First-principles data

nickel uranium oxide Ni6U2O11 (I4/mmm, No. 139) by r2SCAN+U -> heat of formation -2.07 eV per atom
Sm3CBi (Pm-3m) by r²SCAN -> ρ_calc 8.74 g/cm3, ΔE vs. competing phases 57 meV per atom, N(E_F) 0.57 per eV per atom
ReCs2Cl2F4 (C2/m, No. 12) by r2SCAN+rVV10 -> ρ_calc 4.94 g/cm3, ΔE vs. competing phases 49 meV per atom, cohesive energy per atom 4.16 eV per atom
RbF2 (I4/mmm) by PBE0 -> volume 20.3 A^3/atom
Sr2CuWO6 (I4/m) by r2SCAN+rVV10 -> calculated minimum direct energy gap 1.20 eV
NiMg2NF3 (P4/mmm, No. 123) by r2SCAN+rVV10 -> calculated E_gap 1.42 eV
thiospinel Co2CuS4 by r²SCAN -> ρ_calc 4.91 g/cm3, ΔE vs. competing phases -43 meV per atom, cohesive energy per atom 4.11 eV per atom, N(E_F) 0.58 per eV per atom [lab value: density 4.83 g/cm³ (carrollite)]
ZnCuPS4 (I-4, No. 82) by HSE06 -> calculated minimum direct energy gap 3.32 eV
KTaMoO6 (R3) by r²SCAN -> heat of formation -2.50 eV per atom
Mn2LuSi2C (P4/mmm, No. 123) by r²SCAN -> net magnetization 0.00 Bohr magnetons per atom
LiMgAlH6 (P21) by r²SCAN -> volume 8.9 A^3/atom
thallium lead telluride Tl4PbTe3 (I4/mcm, No. 140) by r²SCAN -> heat of formation -0.41 eV per atom